PBEsol on HSE06 geometries predicts that a nearest-neighbor Li_Ga–Liᵢ pair in β-gallium oxide (C2/m, monoclinic) (charge 0, spin 1/2, on the Ga site with 4 O at a mean 1.84 Å, about C1 symmetry, nucleus: Li with 4 O at 1.79 to 2.10 Å, 1 Li at 2.24 Å and 1 Ga at 2.54 Å, part of the defect, 1.9 Å from the atom with the most spin) (remark: a lower, rearranged state exists) has a ⁷Li Fermi contact coupling A_iso of -0.63 MHz, a dipolar HFCC A_dip of ⁷Li (A∥ = A_iso + 2A_dip) of 2.31 MHz, a C_Q(⁷Li) of -0.28 MHz and a Voronoi atomic spin population ρ of 0.000 electrons.
PBEsol on HSE06 geometries gives a nearest-neighbor Li_Mg–V_Mg pair in periclase (magnesium oxide) (charge 0, spin 1/2, about C2v symmetry, nucleus: Li with 6 O at 1.90 to 2.23 Å, part of the defect, 2.07 Å from the atom with the most spin) a ⁷Li Fermi contact coupling A_iso of -3.49 MHz, a dipolar HFCC A_dip of ⁷Li (A∥ = A_iso + 2A_dip) of 2.42 MHz, a C_Q(⁷Li) of 0.13 MHz and a Voronoi atomic spin population ρ of 0.009 electrons.
HSE06 predicts that a nearest-neighbor Au_Si–Liᵢ pair in diamond cubic silicon (Fd3̄m, cubic) (charge 0, spin 1, about C3v symmetry, nucleus: Li with 9 Si at 2.47 to 2.76 Å and 1 Au at 2.48 Å, part of the defect, 2.48 Å from the atom with the most spin) (remark: the ground state is unsure) has a ⁷Li Fermi contact coupling A_iso of -1.69 MHz, a dipolar HFCC A_dip of ⁷Li (A∥ = A_iso + 2A_dip) of 0.14 MHz, a C_Q(⁷Li) of 0.14 MHz, a Voronoi atomic spin population ρ of 0.031 electrons and an integrated p spin density inside the atomic PAW sphere of 0.001 electrons.
r2SCAN on HSE06 geometries gives a nearest-neighbor Mg_Si–Liᵢ pair in α-quartz silica (charge +1, spin 1, about C2 symmetry, nucleus: Li with 4 O at 1.89 to 2.04 Å and 1 Mg at 2.58 Å, part of the defect, 4.06 Å from the atom with the most spin) (remark: the ground state is unsure) a ⁷Li Fermi contact coupling A_iso of -0.42 MHz, a dipolar HFCC A_dip of ⁷Li (A∥ = A_iso + 2A_dip) of 0.28 MHz, a C_Q(⁷Li) of -0.16 MHz and a Voronoi atomic spin population ρ of 0.001 electrons.